Calculated properties

| Crystal | Space group | System | Method | Density of states within about 0.2 eV of the Fermi level [states/eV per atom] |
|---|---|---|---|---|
| MoPt4Ta | No. 47 | using the VMoPt4 cell parameters | r2SCAN | 0.520 |